Simulation summary

[r2SCAN meta-GGA] Mn4ZnGaC2 (P-6m2), (11-20)-oriented surface, 4.3 Å slab: mean density of states in a window of roughly ±0.2 eV centred on EF = 0.568 states/eV per atom, electron spin polarization in an energy window around EF = -18.98 %, maximum atom-resolved spin moment = 3.211 μB
[EV93] BaAl2Ge2 (I4/mmm), (101)-oriented surface, 12.1 Å slab: mean density of states in a window of roughly ±0.2 eV centred on EF = 0.283 states/eV per atom
[DFT (PBEsol)] MgCu2Zn4 (R-3m), (0001)-oriented surface, 6.2 Å slab (remark: doubtful): mean density of states in a window of roughly ±0.2 eV centred on EF = 0.378 states/eV per atom
[DFT-LDA] IrPt8 (I4/mmm): mean density of states in a window of roughly ±0.2 eV centred on EF = 1.830 states/eV per atom
[HSE06 hybrid DFT] CeRuSn (C2/m), (001)-oriented surface, 9.6 Å slab: mean density of states in a window of roughly ±0.2 eV centred on EF = 0.407 states/eV per atom
[DFT (PBEsol)] Mn5FeCo6 (Cmmm), (010)-oriented surface, 17.9 Å slab: mean density of states in a window of roughly ±0.2 eV centred on EF = 0.979 states/eV per atom, electron spin polarization in an energy window around EF = 53.72 %, maximum atom-resolved spin moment = 3.219 μB
[HSE06 hybrid DFT] Hf5In2 (C2/m), (100)-oriented surface, 12.6 Å slab: mean density of states in a window of roughly ±0.2 eV centred on EF = 0.780 states/eV per atom
[r2SCAN+rVV10] ZrPd2Cu (I4/mmm): mean density of states in a window of roughly ±0.2 eV centred on EF = 0.378 states/eV per atom, ⟨vF⟩ = 5.363 10⁵ m/s
[r2SCAN meta-GGA] Ca5RhPd4 (P4/mmm), (110)-oriented surface, 9.9 Å slab: mean density of states in a window of roughly ±0.2 eV centred on EF = 0.371 states/eV per atom
[HSE06 hybrid DFT] Pd8Si2S (C2/m), (110) surface, 11.5 Å film: mean density of states in a window of roughly ±0.2 eV centred on EF = 0.304 states/eV per atom
[DFT (PBEsol)] MnFe2Ga (Immm) (remark: doubtful: it relaxed to a cell whose proportions differ from the given one's by over 8%): mean density of states in a window of roughly ±0.2 eV centred on EF = 1.001 states/eV per atom, ⟨vF⟩ = 2.002 10⁵ m/s, electron spin polarization in an energy window around EF = 24.51 %, maximum atom-resolved spin moment = 2.025 μB
[vdW-DF-cx] MnNi5 (Cmmm): mean density of states in a window of roughly ±0.2 eV centred on EF = 1.244 states/eV per atom, electron spin polarization in an energy window around EF = -24.29 %, maximum atom-resolved spin moment = 2.998 μB
[DFT (PBEsol)] SrPtCuAl5 (Imm2), (010)-oriented surface, 7.3 Å slab (remark: doubtful): mean density of states in a window of roughly ±0.2 eV centred on EF = 0.584 states/eV per atom
[DFT (PBEsol)] HfNiGe (Pnma), (100) surface, 9.7 Å film: mean density of states in a window of roughly ±0.2 eV centred on EF = 0.554 states/eV per atom
[r2SCAN meta-GGA] Pd2Au6Al (C2/m), (100) surface, 21.1 Å film: mean density of states in a window of roughly ±0.2 eV centred on EF = 0.305 states/eV per atom
[r2SCAN+SOC] Gd2B3C2 (Cmmm), (010)-oriented surface, 6.8 Å slab: mean density of states in a window of roughly ±0.2 eV centred on EF = 0.320 states/eV per atom, maximum atom-resolved spin moment = 6.804 μB, maximum on-site orbital magnetic moment (absolute value) = 0.009 μB
[DFT (PBEsol)] RuSn4 (Ccce), (110)-oriented surface, 5.5 Å slab: mean density of states in a window of roughly ±0.2 eV centred on EF = 0.548 states/eV per atom
[HSE06 hybrid DFT] Ni2AuCu (P4mm), (110)-oriented surface, 3.8 Å slab: mean density of states in a window of roughly ±0.2 eV centred on EF = 0.216 states/eV per atom, electron spin polarization in an energy window around EF = 0.62 %, maximum atom-resolved spin moment = 1.036 μB
[r2SCAN+rVV10] Ta2NiS4 (P-3m1), 2D slab, 1 layer thick: mean density of states in a window of roughly ±0.2 eV centred on EF = 0.363 states/eV per atom, electron spin polarization in an energy window around EF = -16.39 %
[vdW-DF-cx] Sc4ZrRh (C2/m), (110) surface, 9.4 Å film: mean density of states in a window of roughly ±0.2 eV centred on EF = 1.237 states/eV per atom
[DFT-LDA] Zr2CoNi (P2_1/m), (100)-oriented surface, 9.8 Å slab: mean density of states in a window of roughly ±0.2 eV centred on EF = 0.932 states/eV per atom
[r2SCAN+SOC] IrRh3Cu3 (P6_3/m), (0001)-oriented surface, 8.6 Å slab: mean density of states in a window of roughly ±0.2 eV centred on EF = 1.072 states/eV per atom
[DFT (PBEsol)] Ti2Fe3Pt4 (C2/m), (001) surface, 15.3 Å film: mean density of states in a window of roughly ±0.2 eV centred on EF = 0.885 states/eV per atom, electron spin polarization in an energy window around EF = -23.23 %, maximum atom-resolved spin moment = 2.997 μB
[HSE06 hybrid DFT] Mn2IrN (P-6m2) (remark: doubtful: a missing or small moment may come from starting with too little spin, or none): mean density of states in a window of roughly ±0.2 eV centred on EF = 0.704 states/eV per atom